one O2 molecule on free-standing graphene with a six-atom hole (one ring) whose 6 rim atoms are replaced by O (at the transition state for passing through) was studied in r2SCAN+rVV10 (remark: within the noise), where its imaginary wavenumber along the reaction path (frozen sheet) equals 18 cm^-1.
Within r2SCAN+rVV10, a single N2 molecule on a free-standing h-BN monolayer with a pore formed by removing one six-membered ring and passivating each of the 6 edge atoms with one H (activated complex for permeation) (remark: within the noise) is found to have an imaginary wavenumber along the reaction path (frozen sheet) of 99 cm^-1.
Within r2SCAN+rVV10, one Ar atom on free-standing monolayer h-BN with a four-atom hole (one N and its three neighbours) whose 6 rim atoms each carry one H (activated complex for permeation) (remark: within the noise) is found to have an imaginary wavenumber along the reaction path (frozen sheet) of 88 cm^-1.
Within r2SCAN+rVV10, a single xenon atom on a perfect, unsupported hexagonal SiO2 double layer (activated complex for permeation) (remark: within the noise) is found to have an imaginary wavenumber along the reaction path (frozen sheet) of 72 cm^-1.
one Kr atom on free-standing graphene with a six-atom hole (one ring) whose 6 rim atoms each carry one H (activated complex for permeation) was studied in r2SCAN+rVV10 (remark: within the noise), where its imaginary wavenumber along the reaction path (frozen sheet) equals 92 cm^-1.
one Ne atom on substrate-free graphene with a hexagonal six-vacancy cluster and N_C substitutions at its 6 rim sites (activated complex for permeation) was studied in r2SCAN+rVV10 (remark: within the noise), where its imaginary wavenumber along the reaction path (frozen sheet) equals 69 cm^-1.
one xenon atom on suspended defect-free graphene (activated complex for permeation) was studied in r2SCAN+rVV10 (remark: bonds of the sheet break open; within the noise), where its imaginary wavenumber along the reaction path (frozen sheet) equals 35 cm^-1.